Task: estimate the r²SCAN+rVV10 result for the (0001) surface of AlN, three quarters of its topmost aluminum atoms capped by OH and the remainder by H<sub>2</sub>O, following adsorption of 2.0 HF per square nanometer (lateral cell area of 1.00 nm²) (remark: a rebuilt layer, which a real surface needn't reach; from a provisional projection; the polar slab has an unscreened field; the starting surface has a lower form).
Answer: mean F-Al ICOHP (added F bonded to 1 Al) -7.37 eV and mean F-Al bond order ICOBI (added F bonded to 1 Al) 0.59